Computed values

crystal  space group  method  E_f [eV per atom]
Cs₂NaNbSe₄  No. 121  SevenNet-0 (machine-learned potential)  -1.09